Mg2Si in Fm-3m, Cl substituting for Si, 1 in 16
functional: MS-PBEl
remark: doubtful: it includes the strain energy of another functional's geometry
substitution energy E_sub: 0.3 eV

InMn4Nb in F-43m, no. 216, lead atom occupying an indium lattice site, 1 out of 4
functional: r2SCAN
remark: doubtful
substitution energy E_sub: 0.1 eV